Simulation summary

## amorphous In-Zn mixed oxide with a molar In-to-Zn ratio of 1:5, O atom (of a hydroxyl; neighbours Zn at 1.99 Å (which has 5 O), Zn at 2.03 Å (4 O), Zn at 2.15 Å (5 O); H at 0.967 Å; 0.97 Å from the defect) at interstitial H (charge +1; as a hydroxyl; nearest metals Zn at 2.2 Å, Zn at 2.3 Å, Zn at 2.5 Å, Zn at 2.8 Å and Zn at 2.9 Å), spectral broadening 1 eV, measured ZnO peak used as the energy calibration standard
r²SCAN with half a core hole results
remark: such values missed their lab check; a learned potential made the glass
O K-edge absorption onset at a cross section of 0.25 Mb: 532.66 eV
centre of gravity of the oxygen K-edge X-ray absorption spectrum over 528–548 eV: 540.19 eV
energy position of peak 1 of 3 in the O K-edge X-ray absorption near-edge structure: 536.2 eV
absorption peak position E_peak at the O K edge (peak 2 of 3): 539.5 eV
O K-edge absorption peak energy (3rd of 3 peaks): 541.7 eV

## amorphous In-Ga mixed oxide with a molar In-to-Ga ratio of 1:2, O atom (neighbours Ga at 1.87 Å (which has 4 O), In at 2.08 Å (5 O), In at 2.11 Å (5 O)), undefected host, quenched structure no. 8, broadening width 1 eV, energies corrected to reproduce the experimental peak in ZnO
r²SCAN with half a core hole results
remark: such values missed their lab check; a learned potential made the glass
O K-edge absorption onset at a cross section of 0.25 Mb: 531.96 eV
centre of gravity of the oxygen K-edge X-ray absorption spectrum over 528–548 eV: 538.67 eV
energy position of peak 1 of 5 in the O K-edge X-ray absorption near-edge structure: 533.2 eV
absorption peak position E_peak at the O K edge (peak 2 of 5): 534.8 eV
O K-edge absorption peak energy (3rd of 5 peaks): 537.6 eV
photon energy of the 4th of 5 absorption maxima at the oxygen K edge: 539.5 eV

## amorphous InGaZnO4 (cooled at 3 K/ps), O atom (of a hydroxyl; neighbours Ga at 1.84 Å (which has 4 O), Zn at 2.02 Å (5 O); H at 0.983 Å; 0.98 Å from the defect) at interstitial H (charge +1; as a hydroxyl; nearest metals Ga at 2.4 Å, Zn at 2.5 Å, In at 2.9 Å, Zn at 3.0 Å and Ga at 3.3 Å), 1 eV broadening, energy scale calibrated to ZnO's measured peak
r²SCAN with half a core hole results
remark: such values missed their lab check; a learned potential made the glass
O K-edge absorption onset at a cross section of 0.25 Mb: 534.24 eV
centre of gravity of the oxygen K-edge X-ray absorption spectrum over 528–548 eV: 540.43 eV
energy position of peak 1 of 4 in the O K-edge X-ray absorption near-edge structure: 537.1 eV
absorption peak position E_peak at the O K edge (peak 2 of 4): 538.9 eV
O K-edge absorption peak energy (3rd of 4 peaks): 540.4 eV
photon energy of the 4th of 4 absorption maxima at the oxygen K edge: 544.6 eV

## amorphous In-Ga-Zn oxide (In:Ga:Zn = 1:4:1), O atom (neighbours Ga at 1.86 Å (which has 4 O), Ga at 1.96 Å (3 O), In at 2.14 Å (6 O); 2.28 Å from the defect) at an O vacancy (charge 0; the missing O was bonded to 3 Ga; nearest metals Ga at 1.2 Å, Ga at 1.7 Å, Ga at 3.0 Å, Zn at 3.1 Å and Ga at 3.5 Å), 1 eV broadening, energy scale calibrated to ZnO's measured peak
r²SCAN with half a core hole results
remark: such values missed their lab check; a learned potential made the glass
O K-edge absorption onset at a cross section of 0.25 Mb: 532.27 eV
centre of gravity of the oxygen K-edge X-ray absorption spectrum over 528–548 eV: 538.73 eV
energy position of peak 1 of 3 in the O K-edge X-ray absorption near-edge structure: 534.2 eV
absorption peak position E_peak at the O K edge (peak 2 of 3): 538.5 eV
O K-edge absorption peak energy (3rd of 3 peaks): 545.5 eV